crystal; symmetry; experimental value; theory; remark; result
PbCd3Cs2; Pmma; -; r²SCAN; -; volume 37.8 Å³/atom
SrGe6; Cmcm; -; r²SCAN; -; "density 5.32 g/cm³; energy above competing phases 111 meV/atom; cohesive energy 3.72 eV/atom; states at Fermi level 0.22 per eV per atom"
BiCaO2Cl; I4mm; -; r²SCAN; -; volume 18.7 Å³/atom
manganese(III) orthophosphate; C2/c; MnPO4 (phase not stated): Curie-Weiss temperature -53 K; r2SCAN fit to orders; -; "magnon bandwidth by the fit to orders 8 meV; Curie-Weiss temperature by the fit to orders 34 K; spin-wave stiffness by the fit to orders 17 meV Å²"
Y3CBr3; R-3; -; r2SCAN+rVV10; the magnetic order is undecided; "largest atomic moment 0.06 μB; magnetisation 0.04 T; size of the spin polarisation at Fermi level 7 %; lead of parallel spins over the best other order 2 meV per magnetic atom"
Ba6NiZnSn; Immm; -; r²SCAN; -; net magnetic moment 0.08 μB/atom
Na2SiSe3; C2/m; -; HSE06; -; calculated least direct gap 3.58 eV
Tc2NbZr; Fm-3m; -; r²SCAN; -; formation energy -0.42 eV/atom
Sr2RhH5; I4mm; -; r2SCAN+rVV10; -; formation energy -0.67 eV/atom
double perovskite WFeCa2O6; -; -; r2SCAN+U; -; "density 5.85 g/cm³; energy above competing phases -13 meV/atom"
ScAlCO; R-3m; -; r2SCAN+rVV10; -; "density 3.59 g/cm³; energy above competing phases 15 meV/atom; cohesive energy 6.58 eV/atom"
LiMn2F6; P42/mnm; -; r²SCAN; -; volume 11.4 Å³/atom
orthorhombic cupric telluride; -; density 7.09 g/cm³ (orthorhombic, 298 K), cohesive energy 578 kJ/mol (heats of formation); r²SCAN; -; "density 6.58 g/cm³; cohesive energy 3.16 eV/atom; states at Fermi level 0.35 per eV per atom"
HfEu2O4; P2_1/c; -; PBE; -; calculated least direct gap 0.24 eV
Cs2RaSrI6; P21/c; -; r2SCAN+rVV10; -; net magnetic moment 0.00 μB/atom
Cu2La2O5; I4_1/amd; -; r²SCAN; -; "density 5.85 g/cm³; energy above competing phases 339 meV/atom; cohesive energy 5.39 eV/atom"